formula  symmetry  case  functional  result
monoclinic Li₂Ta₃N₅  C2/m  substitutional Nb on the Ta site (Nb_Ta) (site 2 of 3), Nb doping level: 8.33%  BLYP  electronic DOS in a window of about ±0.4 eV centered on the Fermi energy 0.154 states/eV per atom
hexagonal TiBiSe₂  P6̄m2  neutral Ti antisite on the Bi site (Ti_Bi), cell size N_atoms = 36  DFT-PBEsol  electronic DOS in a window of about ±0.4 eV centered on the Fermi energy 0.617 states/eV per atom; near-E_F spin polarization 9.93 %; maximum site-projected spin moment 0.840 μB
Ti5Mo3C2N2  C2  P substituting for C (next to 3 Mo and 3 Ti), 1 in 6  DFT-r2SCAN  electronic DOS in a window of about ±0.4 eV centered on the Fermi energy 0.623 states/eV per atom
cubic SrCa₇  Fm3̄m  substitutional K on the Sr site (K_Sr), on 1 of 4 sublattice sites  DFT-PBEsol  electronic DOS in a window of about ±0.4 eV centered on the Fermi energy 1.222 states/eV per atom